Simulation summary

| crystal | system | theory | remark | mean magnitude of the ¹⁷O quadrupolar coupling constant C_Q over 7 sites [MHz] | minimum absolute nuclear quadrupole coupling constant C_Q of oxygen-17 among 7 sites [MHz] | largest absolute ¹⁷O quadrupole coupling constant C_Q among 7 sites [MHz] | 1σ scatter of absolute ¹⁷O C_Q values over 7 sites [MHz] |
|---|---|---|---|---|---|---|---|
| amorphous oxide of Ga and Zn in the atomic ratio 1:5 | hydroxyl's O at an O vacancy holding two H (charge +2) | HSE06 on r²SCAN geometries | such values missed their lab check; a learned potential made the glass; some sites include a lasting rearrangement of the glass | 6.17 | 5.09 | 6.97 | 0.66 |